[DFT (r2SCAN)] Hg2STe (space group P4/mmm), on the lattice of Eu2STe: lowest optical-branch frequency at the BZ center (negative for an imaginary mode) = -102.1 cm-1
[MACE-MPA-0 (machine-learned potential)] LaScAl2O6 (space group I-42m, no. 121): average volume per atom = 10.4 A^3/atom
[MACE-MPA-0 (machine-learned potential)] Cr3Ge (space group Pm-3n): lowest optical-branch frequency at the BZ center (negative for an imaginary mode) = 147.7 cm-1
[DFT (LDA)] Ag2CoSn (space group P4/nmm, no. 129), +3.6% shear strain between [001] and [110]: electronic density of states near the Fermi level (within about 0.2 eV) = 0.474 states/eV per atom, strain energy = 2.290 meV per atom, tangential stress = 1.394 GPa
[DFT-PBEsol] Sr2BiTaO6 (space group Amm2): a-axis lattice constant = 8.130 angstrom, b-axis lattice constant = 6.154 angstrom, density = 6.631 g cm⁻³, mean nearest-neighbour (NN) spacing = 2.074 angstrom, minimum distance from Bi to its nearest neighbors = 2.205 angstrom, maximum first-shell Bi–neighbour separation r_max = 2.359 angstrom
[DFT-PBEsol] PbZnS2 (space group Cm, no. 8), +1.5% biaxial strain in the (010) plane: maximum first-shell Zn–neighbour separation r_max = 2.264 angstrom, lattice strain Δd/d_0 of the (010) planes = -0.551 %
[DFT-PBE] SnSi5C6 (space group P3m1, no. 156), +2.4% uniaxial strain along [0001], other dimensions held: harmonic mean of the directional hole effective masses = 0.596 m0, strain energy = 9.421 meV per atom, uniaxial tensile stress (negative in compression) = 10.86 GPa
[SevenNet-0 (machine-learned potential)] NbVO4 (space group I4_1md, no. 109): lowest optical-branch frequency at the BZ center (negative for an imaginary mode) = -65.58 cm-1